Compound & Symmetry & System & Theory & C$_{Q}$(²⁵Mg) [MHz] & Spin density integrated over the atom's Voronoi cell [electrons] \\
\hline
4H-SiC & P63mc & Al on Si's site next to Mg on Si's site, 4H polytype, charge 0, spin 3/2, on the hexagonal site of Si and the quasi-cubic site of Si, about Cs symmetry, nucleus: Mg with 4 C at 2.10 to 2.13 Å, part of the defect, 2.1 Å from the atom with the most spin & DD-PBE0 on HSE06 geometries & 1.85 & 0.152 \\